Simulation summary

compound	space group	system	functional	κ_L along a in a single 100 nm grain [W/(m K)]	b-axis lattice thermal conductivity of a single 100 nm grain [W/(m K)]	lattice thermal conductivity κ_L of an individual 100 nm crystallite along the c axis [W/(m K)]
Al2O7Sb2Sr	No. 155	temperature: 600 K	r²SCAN	1.8	1.8	1.4
Ca5FeSi6O18	P-1	at 600 K	r2SCAN+U	2.7	1.6	1.8
MgCoTeO6	P-31c	at 600 K	r2SCAN+U	3.8	3.8	2.0
Al11NO15	No. 1	temperature: 300 K	r²SCAN	13	14	12
NSbSr3	No. 194	temperature: 300 K	r2SCAN+rVV10	1.1	1.1	4.9
MgO6PtSr2	No. 148	temperature: 300 K	r²SCAN	1.7	1.7	2.0
LaOBr	P4/nmm	at 600 K	r²SCAN	2.8	2.8	0.85
beta-Al2Ca3N4	-	temperature: 300 K	r²SCAN	3.7	4.0	4.3